We ran HSE on Nb6TeS (F4132) (2 + 2 superlattice) and found that its ΔEf is -0.26 eV/atom.
We ran MACE-MPA-0 (machine-learned potential) on YNi2SiGe (#129) (1/1 superlattice) and found that its ΔEf is -0.78 eV/atom.